Calculated properties

At the r2SCAN+U level, BO$_{28}$Ti$_{7}$V$_{8}$ (P1, No. 1) shows a compression modulus of 138 GPa. At the DFT (r2SCAN) level, Ni3Sn (Pmmn) shows a compression modulus of 188 GPa. At the r2SCAN+rVV10 level, CaCd$_{6}$Mg$_{2}$ (Immm, No. 71) shows a compression modulus of 47 GPa. According to r2SCAN+rVV10, Mo$_{4}$SiTe$_{8}$ (F$\bar{4}$3m, No. 216) has a compression modulus of 73 GPa.